| Compound | Symmetry | System | Theory | Remark | Electron-wind coefficient K, the wind's effective charge times the resistivity (negative if pushed along the electron flow) (current along the jump) [μΩ cm] |
|---|---|---|---|---|---|
| cubic Ag | No. 225 | migration of a substitutional Cr impurity atom into a neighboring V_Ag, jump vector (0, 0.5, 0.5) in fractional coordinates, jump length 2.9 Å | r2SCAN + a wind-force scattering model | this method missed its lab check | -102 |
| Ru | P63/mmc | jump of one solute W atom into a neighboring Ru vacancy, 2.64 Å jump with fractional vector 0.33, 0.67, 0.5 | PBEsol + a wind-force scattering model | the same calculation in r2SCAN missed its lab check; its sign is often wrong in transition metals | 139 |
| cubic Al | No. 225 | migration of a substitutional Nb impurity atom into a neighboring V_Al, jump vector (0, 0.5, 0.5) in fractional coordinates, jump length 2.83 Å | r2SCAN + a wind-force scattering model | this method missed its lab check | -1220 |
| cubic Au | No. 225 | migration of a substitutional Cr impurity atom into a neighboring V_Au, jump vector (0, 0.5, 0.5) in fractional coordinates, jump length 2.92 Å | r2SCAN + a wind-force scattering model | this method missed its lab check | -65 |